NaNO2 [Imm2] by GGA-PBE => frequency of the lowest Γ-point optical mode (negative values denote imaginary frequencies) 122.8 cm-1, orientationally averaged electronic relative permittivity εr,∞ 2.206, directionally averaged long-wavelength refractive index 1.485 [experiment: refractive index = 1.631 (single crystal, at 1014 nm, greatest principal value)]
PtS₂ [P-3m1, trigonal], +2% (0001) biaxial strain by GFN1-xTB (tight binding) => E_strained − E_unstrained 1.590 meV atom⁻¹, ⟨σ∥⟩ (tension positive) 0.990 GPa
GaCo₂LiO₄ [C2/m, monoclinic] by revPBE (remark: doubtful) => average DOS within approximately ±0.2 eV of the Fermi level 0.079 states/eV per atom
AlYCaO₄ [I4mm, tetragonal] by MACE-MPA-0 (machine-learned potential) => mean atomic volume 11 A^3/atom
Sc₂GeSnO₇ [Cm, monoclinic] by mBJ => me* 0.88 mₑ
NiFe₃B₄ [Pm, monoclinic] by SevenNet-0 (machine-learned potential) => K0 252 GPa
Pb₂GeSn [P3m1, trigonal] by GGA-PBE => formation energy from the elements 0.3 eV atom⁻¹
ReW₃ [Pm-3n, cubic], -1.5% (001) biaxial strain by EAM (force field) => mean atomic volume 15 A^3/atom
OsHfSi [P-62m, hexagonal], +1.2% uniaxial strain parallel to [11-20] by r²SCAN => mean atomic volume 16 A^3/atom
In₂ClBr, two-dimensional (2D) nanosheet, biaxially strained in plane by +1% by HSE06@PBE (remark: doubtful) => electron affinity (EA) 2.4 eV
Al₃InP₂As₂ [Pm, monoclinic], +0.8% (001) biaxial strain by HSE => computed Eg (direct) 1.865 eV
VScCl₈ [P2, monoclinic], with the lattice vectors of ScNbCl₈ by PBE+D3(BJ) (remark: doubtful) => harmonic average of the effective mass of holes over crystal directions 2.259 mₑ
MnK₂PI [Ima2, orthorhombic], +2% (100) biaxial strain by MACE-MPA-0 (machine-learned potential) (remark: not the ground state) => E_strained − E_unstrained 2.939 meV atom⁻¹, ⟨σ∥⟩ (tension positive) 0.673 GPa
Al₂PAs [P3m1, trigonal], +3.6% shear, axes [0001] and [1-100] by r²SCAN => average nearest-neighbour interatomic distance 2.397 Å, shortest bond length from P to its first coordination sphere 2.382 Å, maximum first-shell P–neighbour separation r_max 2.409 Å
Al₂AsSb [P-4m2, tetragonal], -3% uniaxial strain parallel to [100] by r²SCAN => harmonic average of the effective mass of holes over crystal directions 0.226 mₑ, E_strained − E_unstrained 7.709 meV atom⁻¹, tension-positive uniaxial stress -3.194 GPa
Ga₆Ni₂Co₇Eu₃ [Amm2, orthorhombic] by PBE+U => net magnetic moment μ 0.9 μ_B/atom
Zn₂HgCdSe₄ [P3m1, trigonal] by PET-OMAD-S (machine-learned potential) => frequency of the lowest Γ-point optical mode (negative values denote imaginary frequencies) 23.22 cm-1
ZrSe₂ [I4₁/amd, tetragonal] by SCAN (remark: doubtful: it includes the strain energy of another functional's geometry) => ΔE relative to P42/nmc -137.4 meV atom⁻¹
Pt₂GeSi [Pmn2₁, orthorhombic] by MACE-MPA-0 (machine-learned potential) (remark: without LO-TO splitting) => maximum zone-center phonon frequency (no LO-TO splitting) 355 cm-1
BiIn₂Al₂As₂Sb [Pmm2, orthorhombic], -2% uniaxial strain parallel to [010] by r²SCAN => mean atomic volume 29 A^3/atom
Bi₃In₅ [I4/mcm, tetragonal], -3% strain along [110], no Poisson relaxation by DFT-LDA (remark: doubtful) => E_strained − E_unstrained 6.810 meV atom⁻¹
Mo₃WSe₅Te₃ [P3m1, trigonal], at p = 2 GPa by HSE06@PBE => computed band gap 0.8 eV
InScAl₆N₈ [R-3m, rhombohedral], +2% (0001) biaxial strain by GGA-PBE => E_strained − E_unstrained 12.93 meV atom⁻¹, ⟨σ∥⟩ (tension positive) 10.82 GPa
HfGeSi₂O₈ [Pmmm, orthorhombic], at p = 5 GPa by HSE06@PBE => computed Eg (direct) 3.726 eV
MoReS₄, two-dimensional (2D) nanosheet, in-plane uniaxial ε = -0.8%, ⊥ shortest lattice translation by PET-OMAD-S (machine-learned potential) => E_strained − E_unstrained 0.697 meV atom⁻¹, uniaxial stress (tension positive) -0.937 N/m
Hf₃Ge₃N₈ [R3, rhombohedral] by PET-OMat-S (machine-learned potential) => mean atomic volume 14 A^3/atom
Ti₃WO₈ [C2/m, monoclinic], +2% biaxial strain parallel to (001), zero out-of-plane strain by r²SCAN => average nearest-neighbour interatomic distance 1.988 Å, shortest bond length from W to its first coordination sphere 1.979 Å, maximum first-shell W–neighbour separation r_max 2.008 Å
LN-type TiZnO₃ by GGA-PBE (remark: doubtful: it includes the strain energy of another functional's geometry) => ΔE relative to C2/m -46.93 meV atom⁻¹
MoWN [Imma, orthorhombic], +4.5% shear, axes [100] and [001] by WC => computed band gap 0.0 eV
hexagonal La₂O₃ by GW (G0W0@PBE) => computed band gap 5.4 eV [experiment: band gap = 6.0 eV (approximate)]
Ca4PBiO [I4mm], +0.5% biaxial strain in the (100) plane by GGA-PBE => mean atomic volume 25 A^3/atom
Cu4In3AlO8 [P2/m], +0.5% uniaxial strain along [001] by GGA-PBEsol => me* 0.50 mₑ